DFT results

Ta₂NbC₃ (space group Immm, No. 71); PBEsol; DOS within ~0.2 eV of EF: 0.312 states/eV per atom